DFT results

r2SCAN+U run on Co3B7O13I [No. 161] finished: I 5p electron count per atom (filled states) = 5.5, occupied I 5p band center relative to the valence band maximum = -1.41 eV
r2SCAN+rVV10 run on RuTlBr6 [No. 12] finished: dNN(Ru–Br) = 2.48 angstrom, dNN(Tl–Br) = 2.75 angstrom
DFT (r2SCAN) run on InBeKF6 [No. 11] finished: formation enthalpy = -3.1 eV/atom
DFT (r2SCAN) run on Sc4SbN3 [P63/mmc] finished: unscreened Drude ħω_p = 4.45 eV, lowest of the three principal unscreened plasma energies = 2.80 eV, lowest plasmon excitation energy = 13.84 eV, −Re(ε)/Im(ε) at a wavelength of 633 nm = 0.87, solar absorptance αs (opaque) = 44 %, daylight transmittance of a 10 nm film = 63 %